DFT results

At the HSE06 level, FeIr₂Ni₈(001) (C2/m) (10.9 Å thick film) shows a calculated VBM–CBM gap of 0.00 eV.
According to PBEsol, CaAuCuGe₂ (I4̄m2) has an electronic DOS in a window of about ±0.2 eV centered on the Fermi energy of 0.309 states/eV per atom.
According to vdW-DF-C09, In₂CoNiSb₂(112̄0) (R3m) (8.7 Å thick film) has an electronic DOS in a window of about ±0.2 eV centered on the Fermi energy of 0.656 states/eV per atom.
At the rMS-RPBEl level, CrRh₂Sn (I4/mmm) shows an electronic DOS in a window of about ±0.4 eV centered on the Fermi energy of 0.422 states/eV per atom and a largest single-site spin moment (m_max) of 2.936 Bohr magnetons.
At the PBEsol level, a neutral Ni vacancy in MgPt2Ni (P4/mmm) (32-atom cell, from the pure elements) shows a defect formation energy of 1.16 eV.
According to vdW-DF-cx, Sc₃Cu(010) (Pnma) (8.7 Å thick film) has a calculated VBM–CBM gap of 0.00 eV.
At the PBEsol level, Sc₈Pd₄AgHgIn₂ (P2/m) shows a calculated density of 7.165 g/cm^3, an average nearest-neighbor distance of 2.869 Å, a lattice parameter a of 8.275 Å, a lattice parameter b of 4.751 Å, a c lattice constant of 8.291 Å and a β (conventional cell) of 109.8 deg.
At the PBEsol level, BaRhZn₂ (R3m) shows an atomic volume of 22.8 Å³ per atom.
At the SevenNet-0 (machine-learned potential) level, CoCu₂Al₄ (R3̄m) shows a formation energy per atom of -0.19 eV/atom.
According to r²SCAN, an ultrathin sheet of Bi₂Sb₄SeTe₈ (remark: doubtful) has an ionization energy of 5.24 eV.
According to r²SCAN, a film, in (010) orientation, of YPt₂In (approximately 9 Å thick, indexed in the ordered unit cell, with Ga on the outermost In sites) has an E_vac − EF of 4.01 eV.
At the PBEsol level, ScFeSi(100) (P4/nmm) (11.7 Å thick film) shows an E_vac − EF of 4.09 eV.
According to PBEsol, ordered CdS₀.₇₅Se₀.₂₅ (Cm) has an atomic volume of 25.6 Å³ per atom.
At the PBEsol+SOC level, ordered Cs₀.₅Na₂Li₀.₅Bi (P3m1) (remark: doubtful: it includes the strain energy of another functional's geometry) shows a formation energy per atom of -0.35 eV/atom.
According to HSE06+D3, an ultrathin sheet of ordered WS₁.₅Te₀.₅ (P2/m) (3-layer-thick film) (remark: doubtful) has an electron affinity of 3.28 eV.
According to r²SCAN, a phosphorus substitutional on arsenic (PAs) (next to 2 Hf and 4 La) in La₄HfAs₅ (I4) (site fraction 1/15) has an electronic DOS in a window of about ±0.4 eV centered on the Fermi energy of 0.255 states/eV per atom.
According to r²SCAN, a neutral Zn vacancy (next to 4 S) in CdZn3S2Se2 (R3m) (32-atom cell) has a mean radial displacement of the defect's first coordination shell (positive outward) of 0.009 Å and a largest displacement of a host atom of 0.219 Å.
At the PET-OMat-S+D3(BJ) (machine-learned potential) level, I substituting for Cl (site 2 of 3) in TiN3Cl3 (P-1) (1 in 12) shows a substitutional energy of 1.14 eV.
According to r2SCAN+SOC, Sn₅BiSe₆(010) (C2/m) (12.4 Å thick film) has a calculated VBM–CBM gap of 0.00 eV.
At the PBEsol level, Y₂ScGa₃O₉ (P6₃) shows a conduction-band effective mass of 0.39 m₀.
At the PBEsol level, Ta₂W₄Mo(010) (Cm) (9.0 Å thick film) shows an E_vac − EF of 4.73 eV.
At the PBEsol+DMFT level, a manganese substitutional on titanium (MnTi) in baddeleyite-type titanium dioxide (site fraction 1/8) shows a maximum PM-phase persistent d-shell moment of 2.957 Bohr magnetons and a maximum short-time (τ = 0) d-shell moment of 3.162 Bohr magnetons.
At the LDA level, TaW₂Mo₈ (C2/m) shows an electronic DOS in a window of about ±0.4 eV centered on the Fermi energy of 0.563 states/eV per atom.
At the r²SCAN level, ordered ZnSe₀.₆Te₀.₄(112̄0) (R3m) (8.2 Å thick film) shows an ionization energy of 5.70 eV.